Calculated properties

a-InGaZnO4 cooled at a rate of 270 × 10¹² K/s, In atom (bonded to 6 O at 2.06 to 2.56 Å), pristine structure from quench run 3 | DFT-r2SCAN (remark: such values missed their lab check, which had only other elements; a learned potential made the glass) | quadrupole coupling C_Q of ¹¹⁵In 40 MHz | field-gradient asymmetry η 0.70